DFT results

compound & symmetry & functional & remark & highest phonon wavenumber at q = 0 (without LO–TO splitting) [1/cm] \\
\hline
InGaSeTe & P3m1 & MACE-MPA-0+D3(BJ) (machine-learned potential) & without LO-TO splitting & 243 \\